4H-SiC, Mn_{Si}, 4H polytype, charge +1, spin 1, on the hexagonal site of Si, about C3v symmetry, nucleus: Si with 4 C at 1.88 to 1.90 Å, 3.1 Å from the atom with the most spin, mean of 9 alike by PBEsol on HSE06 geometries (remark: may be spin-contaminated) => net spin on the atom (in its Voronoi cell) 0.012 electrons
Si, Ge_{i}, charge +1, spin 1/2, about C3v symmetry, nucleus: Si with 4 Si at 2.35 to 2.38 Å, 5.09 Å from the atom with the most spin by PBEsol on HSE06 geometries (remark: this charge is never the stable one; probably depends on the cell's size) => net spin on the atom (in its Voronoi cell) 0.023 electrons
monoclinic HfO2 (P21/c), F on O's site, charge 0, spin 1/2, on the O site with 3 Hf at a mean 2.08 Å, about C1 symmetry, nucleus: Hf with 7 O at 2.04 to 2.26 Å, 5.66 Å from the atom with the most spin by DD-PBE0 on HSE06 geometries => net spin on the atom (in its Voronoi cell) 0.010 electrons